{"compound": "NbGa", "space_group": "Cmmm", "method": "PET-MAD-S 1.6 (machine-learned potential)", "remark": "doubtful: it relaxed to a cell whose proportions differ from the given one's by over 8%", "lowest optical phonon at the zone centre (negative if imaginary) [cm⁻¹]": 120.4}
{"compound": "Ba2SrO3", "space_group": "Immm", "method": "DFT (r2SCAN)", "mean electron effective mass [electron masses]": 0.51}